First-principles data

At the B2GP-PLYP-D3(BJ)//ωB97X-D3(BJ) level, the gas-phase dissociative electron attachment e⁻ + Sc(MeCp)2 → Sc(MeCp)⁻ + MeCp (remark: not checked against measurements) shows a minimum energy thermochemically required for the reaction at 0 K of 3.99 eV.
According to r2SCAN-D4//ωB97X-D3(BJ), the gas-phase ion-pair formation e⁻ + Mo(iPrCp)2 → Mo(iPrCp)⁺ (rearranged) + iPrCp⁻ + e⁻ (remark: not checked against measurements) has a minimum energy thermochemically required for the reaction at 0 K of 9.21 eV.
According to CCSD(T)//ωB97X-D3(BJ), the gas-phase electron-impact dissociative ionization e + ICl2 → ICl⁺ + Cl + 2e (remark: not checked against measurements) has a minimum energy thermochemically required for the reaction at 0 K of 10.75 eV.
According to PBE0-D3(BJ)//ωB97X-D3(BJ), the gas-phase dissociative ionization e⁻ + MeNHNH2 → CH3NHNH⁺ + H + 2 e⁻ (parent molecule: methylhydrazine) has a minimum energy thermochemically required for the reaction at 0 K of 10.35 eV.